Boltzmann equation in r2SCAN, with Te's mass set to 79 gives chalcopyrite CuGaTe2 (I-42d) (temperature: 300, mass of: Te, mass: 79.0) a Tr(κ<sub>ph</sub>)/3 at room temperature from the phonon Boltzmann equation at the r2SCAN level, with one atomic species assigned a different mass of 10.21 W/(m K), a lattice thermal conductivity along the most conductive direction at room temperature (BTE, r2SCAN, atomic mass of one element changed) of 10.37 W/(m K), a r2SCAN BTE phonon thermal conductivity κ<sub>ph</sub> in the direction of poorest heat conduction at room temperature, with one element assigned a different mass of 10.12 W/(m K), a lattice thermal conductivity anisotropy κ<sub>max</sub>/κ<sub>min</sub> at room temperature with one element's mass changed (BTE, r2SCAN) of 1.02, an isotopically pure average lattice thermal conductivity at room temperature (r2SCAN, BTE, one element's mass changed) of 10.31 W/(m K) and a mean relative phonon linewidth at room temperature (BTE, r2SCAN, one element's mass changed) of 1.44 %. Boltzmann equation in r2SCAN, with In's mass set to 45 gives YInO3 (P63cm) (temperature: 300, mass of: In, mass: 45.0) a Tr(κ<sub>ph</sub>)/3 at room temperature from the phonon Boltzmann equation at the r2SCAN level, with one atomic species assigned a different mass of 11.78 W/(m K), a lattice thermal conductivity along the most conductive direction at room temperature (BTE, r2SCAN, atomic mass of one element changed) of 12.20 W/(m K), a r2SCAN BTE phonon thermal conductivity κ<sub>ph</sub> in the direction of poorest heat conduction at room temperature, with one element assigned a different mass of 11.57 W/(m K), a lattice thermal conductivity anisotropy κ<sub>max</sub>/κ<sub>min</sub> at room temperature with one element's mass changed (BTE, r2SCAN) of 1.05, an isotopically pure average lattice thermal conductivity at room temperature (r2SCAN, BTE, one element's mass changed) of 11.83 W/(m K) and a mean relative phonon linewidth at room temperature (BTE, r2SCAN, one element's mass changed) of 1.63 %. Boltzmann equation in r2SCAN, with Zn's mass set to 24.3 gives Mg2ZnO3 (P-3m1) (temperature: 300, grain: 20, mass of: Zn, mass: 24.3) a Tr(κ<sub>ph</sub>)/3 at room temperature from the phonon Boltzmann equation at the r2SCAN level, with one atomic species assigned a different mass of 23.85 W/(m K), a lattice thermal conductivity along the most conductive direction at room temperature (BTE, r2SCAN, atomic mass of one element changed) of 25.45 W/(m K), a r2SCAN BTE phonon thermal conductivity κ<sub>ph</sub> in the direction of poorest heat conduction at room temperature, with one element assigned a different mass of 20.66 W/(m K), a lattice thermal conductivity anisotropy κ<sub>max</sub>/κ<sub>min</sub> at room temperature with one element's mass changed (BTE, r2SCAN) of 1.23, an isotopically pure average lattice thermal conductivity at room temperature (r2SCAN, BTE, one element's mass changed) of 25.21 W/(m K) and a mean relative phonon linewidth at room temperature (BTE, r2SCAN, one element's mass changed) of 1.33 %. Boltzmann equation in r2SCAN, with Al's mass set to 112 predicts that tetragonal LiZn<sub>2</sub>AlSe<sub>4</sub> (No. 121) (temperature: 300, mass of: Al, mass: 112.0) has a Tr(κ<sub>ph</sub>)/3 at room temperature from the phonon Boltzmann equation at the r2SCAN level, with one atomic species assigned a different mass of 10.96 W/(m K), a lattice thermal conductivity along the most conductive direction at room temperature (BTE, r2SCAN, atomic mass of one element changed) of 11.95 W/(m K), a r2SCAN BTE phonon thermal conductivity κ<sub>ph</sub> in the direction of poorest heat conduction at room temperature, with one element assigned a different mass of 10.46 W/(m K), a lattice thermal conductivity anisotropy κ<sub>max</sub>/κ<sub>min</sub> at room temperature with one element's mass changed (BTE, r2SCAN) of 1.14, an isotopically pure average lattice thermal conductivity at room temperature (r2SCAN, BTE, one element's mass changed) of 11.32 W/(m K) and a mean relative phonon linewidth at room temperature (BTE, r2SCAN, one element's mass changed) of 0.97 %. Boltzmann equation in r2SCAN, with In's mass set to 12 gives In2Zr3Te6 (C2/m) (temperature: 300, mass of: In, mass: 12.0) (remark: without scattering by electrons; metallic, and in good metals electrons carry most of the heat; the lattice part leaves out scattering by electrons, so may be too high) a Tr(κ<sub>ph</sub>)/3 at room temperature from the phonon Boltzmann equation at the r2SCAN level, with one atomic species assigned a different mass of 0.95 W/(m K), a lattice thermal conductivity along the most conductive direction at room temperature (BTE, r2SCAN, atomic mass of one element changed) of 1.22 W/(m K), a r2SCAN BTE phonon thermal conductivity κ<sub>ph</sub> in the direction of poorest heat conduction at room temperature, with one element assigned a different mass of 0.52 W/(m K), a lattice thermal conductivity anisotropy κ<sub>max</sub>/κ<sub>min</sub> at room temperature with one element's mass changed (BTE, r2SCAN) of 2.37, an isotopically pure average lattice thermal conductivity at room temperature (r2SCAN, BTE, one element's mass changed) of 0.95 W/(m K) and a κ<sub>ph</sub>,a (300 K, r2SCAN BTE, modified mass for one atomic species) of 1.22 W/(m K). Boltzmann equation in r2SCAN+rVV10, with Mg's mass set to 65.4 gives tetragonal MgZnSe<sub>2</sub> (No. 115) (temperature: 300, mass of: Mg, mass: 65.4) a Tr(κ<sub>ph</sub>)/3 at room temperature from the phonon Boltzmann equation at the r2SCAN level, with one atomic species assigned a different mass of 14.32 W/(m K), a lattice thermal conductivity along the most conductive direction at room temperature (BTE, r2SCAN, atomic mass of one element changed) of 14.84 W/(m K), a r2SCAN BTE phonon thermal conductivity κ<sub>ph</sub> in the direction of poorest heat conduction at room temperature, with one element assigned a different mass of 13.29 W/(m K), a lattice thermal conductivity anisotropy κ<sub>max</sub>/κ<sub>min</sub> at room temperature with one element's mass changed (BTE, r2SCAN) of 1.12, an isotopically pure average lattice thermal conductivity at room temperature (r2SCAN, BTE, one element's mass changed) of 15.03 W/(m K) and a mean relative phonon linewidth at room temperature (BTE, r2SCAN, one element's mass changed) of 0.97 %. Boltzmann equation in r2SCAN, with Sn's mass set to 300 predicts that TiSn2O4 (P42/mbc) (temperature: 300, grain: 20, mass of: Sn, mass: 300.0) has a Tr(κ<sub>ph</sub>)/3 at room temperature from the phonon Boltzmann equation at the r2SCAN level, with one atomic species assigned a different mass of 3.08 W/(m K), a lattice thermal conductivity along the most conductive direction at room temperature (BTE, r2SCAN, atomic mass of one element changed) of 5.71 W/(m K), a r2SCAN BTE phonon thermal conductivity κ<sub>ph</sub> in the direction of poorest heat conduction at room temperature, with one element assigned a different mass of 1.77 W/(m K), a lattice thermal conductivity anisotropy κ<sub>max</sub>/κ<sub>min</sub> at room temperature with one element's mass changed (BTE, r2SCAN) of 3.23, an isotopically pure average lattice thermal conductivity at room temperature (r2SCAN, BTE, one element's mass changed) of 3.12 W/(m K) and a mean relative phonon linewidth at room temperature (BTE, r2SCAN, one element's mass changed) of 5.90 %. Boltzmann equation in r2SCAN, with O's mass set to 64 predicts that hexagonal SrGaAsO (No. 186) (temperature: 300, mass of: O, mass: 64.0) has a Tr(κ<sub>ph</sub>)/3 at room temperature from the phonon Boltzmann equation at the r2SCAN level, with one atomic species assigned a different mass of 7.58 W/(m K), a lattice thermal conductivity along the most conductive direction at room temperature (BTE, r2SCAN, atomic mass of one element changed) of 9.30 W/(m K), a r2SCAN BTE phonon thermal conductivity κ<sub>ph</sub> in the direction of poorest heat conduction at room temperature, with one element assigned a different mass of 4.15 W/(m K), a lattice thermal conductivity anisotropy κ<sub>max</sub>/κ<sub>min</sub> at room temperature with one element's mass changed (BTE, r2SCAN) of 2.24, an isotopically pure average lattice thermal conductivity at room temperature (r2SCAN, BTE, one element's mass changed) of 7.63 W/(m K) and a mean relative phonon linewidth at room temperature (BTE, r2SCAN, one element's mass changed) of 0.88 %. Boltzmann equation in r2SCAN+rVV10, with Cd's mass set to 50 gives Mg2CdSe3 (Cc) (temperature: 300, mass of: Cd, mass: 50.0) a Tr(κ<sub>ph</sub>)/3 at room temperature from the phonon Boltzmann equation at the r2SCAN level, with one atomic species assigned a different mass of 9.58 W/(m K), a lattice thermal conductivity along the most conductive direction at room temperature (BTE, r2SCAN, atomic mass of one element changed) of 10.21 W/(m K), a r2SCAN BTE phonon thermal conductivity κ<sub>ph</sub> in the direction of poorest heat conduction at room temperature, with one element assigned a different mass of 9.25 W/(m K), a lattice thermal conductivity anisotropy κ<sub>max</sub>/κ<sub>min</sub> at room temperature with one element's mass changed (BTE, r2SCAN) of 1.10, an isotopically pure average lattice thermal conductivity at room temperature (r2SCAN, BTE, one element's mass changed) of 9.85 W/(m K) and a mean relative phonon linewidth at room temperature (BTE, r2SCAN, one element's mass changed) of 1.03 %. Boltzmann equation in r2SCAN, with Mg's mass set to 112.4 gives monoclinic MgBe<sub>2</sub>Se<sub>3</sub> (No. 9) (temperature: 300, grain: 20, mass of: Mg, mass: 112.4) a Tr(κ<sub>ph</sub>)/3 at room temperature from the phonon Boltzmann equation at the r2SCAN level, with one atomic species assigned a different mass of 9.96 W/(m K), a lattice thermal conductivity along the most conductive direction at room temperature (BTE, r2SCAN, atomic mass of one element changed) of 10.18 W/(m K), a r2SCAN BTE phonon thermal conductivity κ<sub>ph</sub> in the direction of poorest heat conduction at room temperature, with one element assigned a different mass of 9.77 W/(m K), a lattice thermal conductivity anisotropy κ<sub>max</sub>/κ<sub>min</sub> at room temperature with one element's mass changed (BTE, r2SCAN) of 1.04, an isotopically pure average lattice thermal conductivity at room temperature (r2SCAN, BTE, one element's mass changed) of 10.62 W/(m K) and a mean relative phonon linewidth at room temperature (BTE, r2SCAN, one element's mass changed) of 0.70 %. Boltzmann equation in r2SCAN, with Bi's mass set to 74.9 predicts that cubic AcBi (No. 225) (temperature: 300, mass of: Bi, mass: 74.9) (remark: without scattering by electrons; metallic, and in good metals electrons carry most of the heat; the lattice part leaves out scattering by electrons, so may be too high) has a Tr(κ<sub>ph</sub>)/3 at room temperature from the phonon Boltzmann equation at the r2SCAN level, with one atomic species assigned a different mass of 9.03 W/(m K), a lattice thermal conductivity along the most conductive direction at room temperature (BTE, r2SCAN, atomic mass of one element changed) of 9.03 W/(m K), a r2SCAN BTE phonon thermal conductivity κ<sub>ph</sub> in the direction of poorest heat conduction at room temperature, with one element assigned a different mass of 9.03 W/(m K), an isotopically pure average lattice thermal conductivity at room temperature (r2SCAN, BTE, one element's mass changed) of 9.03 W/(m K), a κ<sub>ph</sub>,a (300 K, r2SCAN BTE, modified mass for one atomic species) of 9.03 W/(m K) and a b-direction κ<sub>ph</sub> at room temperature from the Peierls–Boltzmann equation at the r²SCAN level, with one element assigned a different atomic mass of 9.03 W/(m K). Boltzmann equation in r2SCAN, with Zn's mass set to 9 predicts that zinc blende ZnPo (temperature: 300, mass of: Zn, mass: 9.0) has a Tr(κ<sub>ph</sub>)/3 at room temperature from the phonon Boltzmann equation at the r2SCAN level, with one atomic species assigned a different mass of 15.53 W/(m K), a lattice thermal conductivity along the most conductive direction at room temperature (BTE, r2SCAN, atomic mass of one element changed) of 15.53 W/(m K), a r2SCAN BTE phonon thermal conductivity κ<sub>ph</sub> in the direction of poorest heat conduction at room temperature, with one element assigned a different mass of 15.53 W/(m K), a lattice thermal conductivity anisotropy κ<sub>max</sub>/κ<sub>min</sub> at room temperature with one element's mass changed (BTE, r2SCAN) of 1.00, an isotopically pure average lattice thermal conductivity at room temperature (r2SCAN, BTE, one element's mass changed) of 15.54 W/(m K) and a mean relative phonon linewidth at room temperature (BTE, r2SCAN, one element's mass changed) of 2.44 %. Boltzmann equation in r2SCAN, with O's mass set to 48 predicts that monoclinic CdZn<sub>2</sub>O<sub>3</sub> (No. 9) (temperature: 300, mass of: O, mass: 48.0) has a Tr(κ<sub>ph</sub>)/3 at room temperature from the phonon Boltzmann equation at the r2SCAN level, with one atomic species assigned a different mass of 7.86 W/(m K), a lattice thermal conductivity along the most conductive direction at room temperature (BTE, r2SCAN, atomic mass of one element changed) of 8.48 W/(m K), a r2SCAN BTE phonon thermal conductivity κ<sub>ph</sub> in the direction of poorest heat conduction at room temperature, with one element assigned a different mass of 7.09 W/(m K), a lattice thermal conductivity anisotropy κ<sub>max</sub>/κ<sub>min</sub> at room temperature with one element's mass changed (BTE, r2SCAN) of 1.20, an isotopically pure average lattice thermal conductivity at room temperature (r2SCAN, BTE, one element's mass changed) of 8.00 W/(m K) and a mean relative phonon linewidth at room temperature (BTE, r2SCAN, one element's mass changed) of 1.31 %. Boltzmann equation in r2SCAN, with Mg's mass set to 114.8 predicts that tetragonal MgInGaTe<sub>4</sub> (No. 82) (temperature: 300, mass of: Mg, mass: 114.8) has a Tr(κ<sub>ph</sub>)/3 at room temperature from the phonon Boltzmann equation at the r2SCAN level, with one atomic species assigned a different mass of 3.85 W/(m K), a lattice thermal conductivity along the most conductive direction at room temperature (BTE, r2SCAN, atomic mass of one element changed) of 4.45 W/(m K), a r2SCAN BTE phonon thermal conductivity κ<sub>ph</sub> in the direction of poorest heat conduction at room temperature, with one element assigned a different mass of 2.64 W/(m K), a lattice thermal conductivity anisotropy κ<sub>max</sub>/κ<sub>min</sub> at room temperature with one element's mass changed (BTE, r2SCAN) of 1.69, an isotopically pure average lattice thermal conductivity at room temperature (r2SCAN, BTE, one element's mass changed) of 3.92 W/(m K) and a mean relative phonon linewidth at room temperature (BTE, r2SCAN, one element's mass changed) of 1.00 %. Boltzmann equation in r2SCAN+rVV10, with Cd's mass set to 69.2 gives rhombohedral CdGa<sub>4</sub>As<sub>4</sub>S (No. 160) (temperature: 300, mass of: Cd, mass: 69.2) a Tr(κ<sub>ph</sub>)/3 at room temperature from the phonon Boltzmann equation at the r2SCAN level, with one atomic species assigned a different mass of 19.30 W/(m K), a lattice thermal conductivity along the most conductive direction at room temperature (BTE, r2SCAN, atomic mass of one element changed) of 22.44 W/(m K), a r2SCAN BTE phonon thermal conductivity κ<sub>ph</sub> in the direction of poorest heat conduction at room temperature, with one element assigned a different mass of 13.01 W/(m K), a lattice thermal conductivity anisotropy κ<sub>max</sub>/κ<sub>min</sub> at room temperature with one element's mass changed (BTE, r2SCAN) of 1.72, an isotopically pure average lattice thermal conductivity at room temperature (r2SCAN, BTE, one element's mass changed) of 19.68 W/(m K) and a mean relative phonon linewidth at room temperature (BTE, r2SCAN, one element's mass changed) of 0.83 %. Boltzmann equation in r2SCAN, with F's mass set to 1 gives trigonal BaInGeF (No. 156) (temperature: 300, grain: 20, mass of: F, mass: 1.0) a Tr(κ<sub>ph</sub>)/3 at room temperature from the phonon Boltzmann equation at the r2SCAN level, with one atomic species assigned a different mass of 1.99 W/(m K), a lattice thermal conductivity along the most conductive direction at room temperature (BTE, r2SCAN, atomic mass of one element changed) of 2.43 W/(m K), a r2SCAN BTE phonon thermal conductivity κ<sub>ph</sub> in the direction of poorest heat conduction at room temperature, with one element assigned a different mass of 1.12 W/(m K), a lattice thermal conductivity anisotropy κ<sub>max</sub>/κ<sub>min</sub> at room temperature with one element's mass changed (BTE, r2SCAN) of 2.16, an isotopically pure average lattice thermal conductivity at room temperature (r2SCAN, BTE, one element's mass changed) of 2.02 W/(m K) and a mean relative phonon linewidth at room temperature (BTE, r2SCAN, one element's mass changed) of 6.49 %. Boltzmann equation in r2SCAN, with Al's mass set to 69.7 predicts that defect chalcopyrite zinc aluminum telluride (temperature: 300, grain: 20, mass of: Al, mass: 69.7) has a Tr(κ<sub>ph</sub>)/3 at room temperature from the phonon Boltzmann equation at the r2SCAN level, with one atomic species assigned a different mass of 6.05 W/(m K), a lattice thermal conductivity along the most conductive direction at room temperature (BTE, r2SCAN, atomic mass of one element changed) of 6.72 W/(m K), a r2SCAN BTE phonon thermal conductivity κ<sub>ph</sub> in the direction of poorest heat conduction at room temperature, with one element assigned a different mass of 5.72 W/(m K), a lattice thermal conductivity anisotropy κ<sub>max</sub>/κ<sub>min</sub> at room temperature with one element's mass changed (BTE, r2SCAN) of 1.18, an isotopically pure average lattice thermal conductivity at room temperature (r2SCAN, BTE, one element's mass changed) of 6.18 W/(m K) and a mean relative phonon linewidth at room temperature (BTE, r2SCAN, one element's mass changed) of 0.80 %. Boltzmann equation in r2SCAN, with Cd's mass set to 69.7 predicts that monoclinic CuCdGaS<sub>3</sub> (No. 8) (temperature: 300, mass of: Cd, mass: 69.7) has a Tr(κ<sub>ph</sub>)/3 at room temperature from the phonon Boltzmann equation at the r2SCAN level, with one atomic species assigned a different mass of 6.75 W/(m K), a lattice thermal conductivity along the most conductive direction at room temperature (BTE, r2SCAN, atomic mass of one element changed) of 7.75 W/(m K), a r2SCAN BTE phonon thermal conductivity κ<sub>ph</sub> in the direction of poorest heat conduction at room temperature, with one element assigned a different mass of 5.86 W/(m K), a lattice thermal conductivity anisotropy κ<sub>max</sub>/κ<sub>min</sub> at room temperature with one element's mass changed (BTE, r2SCAN) of 1.32, an isotopically pure average lattice thermal conductivity at room temperature (r2SCAN, BTE, one element's mass changed) of 6.81 W/(m K) and a mean relative phonon linewidth at room temperature (BTE, r2SCAN, one element's mass changed) of 2.69 %. Boltzmann equation in r2SCAN, with Ti's mass set to 91.2 predicts that tetragonal Cd<sub>2</sub>TiO<sub>4</sub> (No. 95) (temperature: 300, mass of: Ti, mass: 91.2) has a Tr(κ<sub>ph</sub>)/3 at room temperature from the phonon Boltzmann equation at the r2SCAN level, with one atomic species assigned a different mass of 3.75 W/(m K), a lattice thermal conductivity along the most conductive direction at room temperature (BTE, r2SCAN, atomic mass of one element changed) of 3.79 W/(m K), a r2SCAN BTE phonon thermal conductivity κ<sub>ph</sub> in the direction of poorest heat conduction at room temperature, with one element assigned a different mass of 3.74 W/(m K), a lattice thermal conductivity anisotropy κ<sub>max</sub>/κ<sub>min</sub> at room temperature with one element's mass changed (BTE, r2SCAN) of 1.01, an isotopically pure average lattice thermal conductivity at room temperature (r2SCAN, BTE, one element's mass changed) of 3.77 W/(m K) and a mean relative phonon linewidth at room temperature (BTE, r2SCAN, one element's mass changed) of 4.46 %. Boltzmann equation in r2SCAN, with In's mass set to 27 gives trigonal InAl<sub>2</sub>F<sub>9</sub> (No. 165) (temperature: 300, grain: 20, mass of: In, mass: 27.0) a Tr(κ<sub>ph</sub>)/3 at room temperature from the phonon Boltzmann equation at the r2SCAN level, with one atomic species assigned a different mass of 6.56 W/(m K), a lattice thermal conductivity along the most conductive direction at room temperature (BTE, r2SCAN, atomic mass of one element changed) of 8.94 W/(m K), a r2SCAN BTE phonon thermal conductivity κ<sub>ph</sub> in the direction of poorest heat conduction at room temperature, with one element assigned a different mass of 5.37 W/(m K), a lattice thermal conductivity anisotropy κ<sub>max</sub>/κ<sub>min</sub> at room temperature with one element's mass changed (BTE, r2SCAN) of 1.67, an isotopically pure average lattice thermal conductivity at room temperature (r2SCAN, BTE, one element's mass changed) of 6.56 W/(m K) and a mean relative phonon linewidth at room temperature (BTE, r2SCAN, one element's mass changed) of 1.74 %. Boltzmann equation in r2SCAN, with Cd's mass set to 65.4 gives orthorhombic Cu<sub>2</sub>CdSiS<sub>4</sub> (No. 31) (temperature: 300, mass of: Cd, mass: 65.4) a Tr(κ<sub>ph</sub>)/3 at room temperature from the phonon Boltzmann equation at the r2SCAN level, with one atomic species assigned a different mass of 4.11 W/(m K), a lattice thermal conductivity along the most conductive direction at room temperature (BTE, r2SCAN, atomic mass of one element changed) of 4.55 W/(m K), a r2SCAN BTE phonon thermal conductivity κ<sub>ph</sub> in the direction of poorest heat conduction at room temperature, with one element assigned a different mass of 3.55 W/(m K), a lattice thermal conductivity anisotropy κ<sub>max</sub>/κ<sub>min</sub> at room temperature with one element's mass changed (BTE, r2SCAN) of 1.28, an isotopically pure average lattice thermal conductivity at room temperature (r2SCAN, BTE, one element's mass changed) of 4.13 W/(m K) and a mean relative phonon linewidth at room temperature (BTE, r2SCAN, one element's mass changed) of 2.90 %. Boltzmann equation in r2SCAN+rVV10, with N's mass set to 70 gives monoclinic Ga<sub>3</sub>AlN<sub>4</sub> (No. 6) (temperature: 300, mass of: N, mass: 70.0) a Tr(κ<sub>ph</sub>)/3 at room temperature from the phonon Boltzmann equation at the r2SCAN level, with one atomic species assigned a different mass of 114.52 W/(m K), a lattice thermal conductivity along the most conductive direction at room temperature (BTE, r2SCAN, atomic mass of one element changed) of 129.94 W/(m K), a r2SCAN BTE phonon thermal conductivity κ<sub>ph</sub> in the direction of poorest heat conduction at room temperature, with one element assigned a different mass of 106.38 W/(m K), a lattice thermal conductivity anisotropy κ<sub>max</sub>/κ<sub>min</sub> at room temperature with one element's mass changed (BTE, r2SCAN) of 1.22, an isotopically pure average lattice thermal conductivity at room temperature (r2SCAN, BTE, one element's mass changed) of 117.89 W/(m K) and a mean relative phonon linewidth at room temperature (BTE, r2SCAN, one element's mass changed) of 0.21 %. Boltzmann equation in r2SCAN+rVV10, with Al's mass set to 40 predicts that aluminium antimonide (temperature: 300, mass of: Al, mass: 40.0) has a Tr(κ<sub>ph</sub>)/3 at room temperature from the phonon Boltzmann equation at the r2SCAN level, with one atomic species assigned a different mass of 59.02 W/(m K), a lattice thermal conductivity along the most conductive direction at room temperature (BTE, r2SCAN, atomic mass of one element changed) of 59.02 W/(m K), a r2SCAN BTE phonon thermal conductivity κ<sub>ph</sub> in the direction of poorest heat conduction at room temperature, with one element assigned a different mass of 59.02 W/(m K), a lattice thermal conductivity anisotropy κ<sub>max</sub>/κ<sub>min</sub> at room temperature with one element's mass changed (BTE, r2SCAN) of 1.00, an isotopically pure average lattice thermal conductivity at room temperature (r2SCAN, BTE, one element's mass changed) of 60.71 W/(m K) and a mean relative phonon linewidth at room temperature (BTE, r2SCAN, one element's mass changed) of 0.26 %. Boltzmann equation in r2SCAN, with V's mass set to 10 gives monoclinic Ga<sub>4</sub>V<sub>2</sub>O<sub>9</sub> (No. 12) (temperature: 300, mass of: V, mass: 10.0) (remark: without scattering by spins) a Tr(κ<sub>ph</sub>)/3 at room temperature from the phonon Boltzmann equation at the r2SCAN level, with one atomic species assigned a different mass of 13.18 W/(m K), a lattice thermal conductivity along the most conductive direction at room temperature (BTE, r2SCAN, atomic mass of one element changed) of 15.94 W/(m K), a r2SCAN BTE phonon thermal conductivity κ<sub>ph</sub> in the direction of poorest heat conduction at room temperature, with one element assigned a different mass of 11.12 W/(m K), a lattice thermal conductivity anisotropy κ<sub>max</sub>/κ<sub>min</sub> at room temperature with one element's mass changed (BTE, r2SCAN) of 1.43, an isotopically pure average lattice thermal conductivity at room temperature (r2SCAN, BTE, one element's mass changed) of 13.28 W/(m K) and a κ<sub>ph</sub>,a (300 K, r2SCAN BTE, modified mass for one atomic species) of 11.53 W/(m K). Boltzmann equation in r2SCAN, with In's mass set to 27 predicts that In2Si2O7 (P21/c) (temperature: 300, mass of: In, mass: 27.0) has a Tr(κ<sub>ph</sub>)/3 at room temperature from the phonon Boltzmann equation at the r2SCAN level, with one atomic species assigned a different mass of 9.74 W/(m K), a lattice thermal conductivity along the most conductive direction at room temperature (BTE, r2SCAN, atomic mass of one element changed) of 10.97 W/(m K), a r2SCAN BTE phonon thermal conductivity κ<sub>ph</sub> in the direction of poorest heat conduction at room temperature, with one element assigned a different mass of 9.02 W/(m K), a lattice thermal conductivity anisotropy κ<sub>max</sub>/κ<sub>min</sub> at room temperature with one element's mass changed (BTE, r2SCAN) of 1.22, an isotopically pure average lattice thermal conductivity at room temperature (r2SCAN, BTE, one element's mass changed) of 9.76 W/(m K) and a mean relative phonon linewidth at room temperature (BTE, r2SCAN, one element's mass changed) of 1.60 %. Boltzmann equation in r2SCAN, with Hf's mass set to 24.3 predicts that rhombohedral magnesium hafnate (No. 148) (temperature: 300, mass of: Hf, mass: 24.3) has a Tr(κ<sub>ph</sub>)/3 at room temperature from the phonon Boltzmann equation at the r2SCAN level, with one atomic species assigned a different mass of 13.13 W/(m K), a lattice thermal conductivity along the most conductive direction at room temperature (BTE, r2SCAN, atomic mass of one element changed) of 13.45 W/(m K), a r2SCAN BTE phonon thermal conductivity κ<sub>ph</sub> in the direction of poorest heat conduction at room temperature, with one element assigned a different mass of 12.49 W/(m K), a lattice thermal conductivity anisotropy κ<sub>max</sub>/κ<sub>min</sub> at room temperature with one element's mass changed (BTE, r2SCAN) of 1.08, an isotopically pure average lattice thermal conductivity at room temperature (r2SCAN, BTE, one element's mass changed) of 13.26 W/(m K) and a mean relative phonon linewidth at room temperature (BTE, r2SCAN, one element's mass changed) of 1.42 %. Boltzmann equation in r2SCAN, with As's mass set to 31 predicts that rhombohedral BaNb<sub>2</sub>O<sub>3</sub>(AsO<sub>4</sub>)<sub>2</sub> (No. 167) (temperature: 300, mass of: As, mass: 31.0) has a Tr(κ<sub>ph</sub>)/3 at room temperature from the phonon Boltzmann equation at the r2SCAN level, with one atomic species assigned a different mass of 1.23 W/(m K), a lattice thermal conductivity along the most conductive direction at room temperature (BTE, r2SCAN, atomic mass of one element changed) of 1.31 W/(m K), a r2SCAN BTE phonon thermal conductivity κ<sub>ph</sub> in the direction of poorest heat conduction at room temperature, with one element assigned a different mass of 1.07 W/(m K), a lattice thermal conductivity anisotropy κ<sub>max</sub>/κ<sub>min</sub> at room temperature with one element's mass changed (BTE, r2SCAN) of 1.23, an isotopically pure average lattice thermal conductivity at room temperature (r2SCAN, BTE, one element's mass changed) of 1.23 W/(m K) and a mean relative phonon linewidth at room temperature (BTE, r2SCAN, one element's mass changed) of 5.55 %. Boltzmann equation in r2SCAN, with V's mass set to 157 predicts that monoclinic Ca<sub>5</sub>VO<sub>6</sub> (No. 12) (temperature: 300, mass of: V, mass: 157.0) (remark: without scattering by spins) has a Tr(κ<sub>ph</sub>)/3 at room temperature from the phonon Boltzmann equation at the r2SCAN level, with one atomic species assigned a different mass of 10.53 W/(m K), a lattice thermal conductivity along the most conductive direction at room temperature (BTE, r2SCAN, atomic mass of one element changed) of 11.53 W/(m K), a r2SCAN BTE phonon thermal conductivity κ<sub>ph</sub> in the direction of poorest heat conduction at room temperature, with one element assigned a different mass of 9.19 W/(m K), a lattice thermal conductivity anisotropy κ<sub>max</sub>/κ<sub>min</sub> at room temperature with one element's mass changed (BTE, r2SCAN) of 1.25, an isotopically pure average lattice thermal conductivity at room temperature (r2SCAN, BTE, one element's mass changed) of 10.66 W/(m K) and a κ<sub>ph</sub>,a (300 K, r2SCAN BTE, modified mass for one atomic species) of 10.88 W/(m K). Boltzmann equation in r2SCAN+rVV10, with As's mass set to 31 predicts that Mg2Sn2AsP3 (C2) (temperature: 300, mass of: As, mass: 31.0) has a Tr(κ<sub>ph</sub>)/3 at room temperature from the phonon Boltzmann equation at the r2SCAN level, with one atomic species assigned a different mass of 16.18 W/(m K), a lattice thermal conductivity along the most conductive direction at room temperature (BTE, r2SCAN, atomic mass of one element changed) of 18.21 W/(m K), a r2SCAN BTE phonon thermal conductivity κ<sub>ph</sub> in the direction of poorest heat conduction at room temperature, with one element assigned a different mass of 14.96 W/(m K), a lattice thermal conductivity anisotropy κ<sub>max</sub>/κ<sub>min</sub> at room temperature with one element's mass changed (BTE, r2SCAN) of 1.22, an isotopically pure average lattice thermal conductivity at room temperature (r2SCAN, BTE, one element's mass changed) of 16.95 W/(m K) and a mean relative phonon linewidth at room temperature (BTE, r2SCAN, one element's mass changed) of 0.82 %. Boltzmann equation in r2SCAN, with As's mass set to 150 gives orthorhombic HfAsTe (No. 71) (temperature: 300, mass of: As, mass: 150.0) (remark: without scattering by electrons; metallic, and in good metals electrons carry most of the heat; the lattice part leaves out scattering by electrons, so may be too high) a Tr(κ<sub>ph</sub>)/3 at room temperature from the phonon Boltzmann equation at the r2SCAN level, with one atomic species assigned a different mass of 12.07 W/(m K), a lattice thermal conductivity along the most conductive direction at room temperature (BTE, r2SCAN, atomic mass of one element changed) of 14.26 W/(m K), a r2SCAN BTE phonon thermal conductivity κ<sub>ph</sub> in the direction of poorest heat conduction at room temperature, with one element assigned a different mass of 9.59 W/(m K), a lattice thermal conductivity anisotropy κ<sub>max</sub>/κ<sub>min</sub> at room temperature with one element's mass changed (BTE, r2SCAN) of 1.49, an isotopically pure average lattice thermal conductivity at room temperature (r2SCAN, BTE, one element's mass changed) of 12.61 W/(m K) and a κ<sub>ph</sub>,a (300 K, r2SCAN BTE, modified mass for one atomic species) of 14.26 W/(m K). Boltzmann equation in r2SCAN, with Ca's mass set to 144.2 gives orthorhombic calcium zirconium oxide (temperature: 300, mass of: Ca, mass: 144.2) a Tr(κ<sub>ph</sub>)/3 at room temperature from the phonon Boltzmann equation at the r2SCAN level, with one atomic species assigned a different mass of 3.60 W/(m K), a lattice thermal conductivity along the most conductive direction at room temperature (BTE, r2SCAN, atomic mass of one element changed) of 3.72 W/(m K), a r2SCAN BTE phonon thermal conductivity κ<sub>ph</sub> in the direction of poorest heat conduction at room temperature, with one element assigned a different mass of 3.44 W/(m K), a lattice thermal conductivity anisotropy κ<sub>max</sub>/κ<sub>min</sub> at room temperature with one element's mass changed (BTE, r2SCAN) of 1.08, an isotopically pure average lattice thermal conductivity at room temperature (r2SCAN, BTE, one element's mass changed) of 3.64 W/(m K) and a mean relative phonon linewidth at room temperature (BTE, r2SCAN, one element's mass changed) of 3.23 %. Boltzmann equation in r2SCAN, with H's mass set to 35 gives tetragonal Ba<sub>2</sub>BiH (No. 129) (temperature: 300, mass of: H, mass: 35.0) a Tr(κ<sub>ph</sub>)/3 at room temperature from the phonon Boltzmann equation at the r2SCAN level, with one atomic species assigned a different mass of 1.61 W/(m K), a lattice thermal conductivity along the most conductive direction at room temperature (BTE, r2SCAN, atomic mass of one element changed) of 1.79 W/(m K), a r2SCAN BTE phonon thermal conductivity κ<sub>ph</sub> in the direction of poorest heat conduction at room temperature, with one element assigned a different mass of 1.25 W/(m K), a lattice thermal conductivity anisotropy κ<sub>max</sub>/κ<sub>min</sub> at room temperature with one element's mass changed (BTE, r2SCAN) of 1.43, an isotopically pure average lattice thermal conductivity at room temperature (r2SCAN, BTE, one element's mass changed) of 1.61 W/(m K) and a mean relative phonon linewidth at room temperature (BTE, r2SCAN, one element's mass changed) of 1.73 %.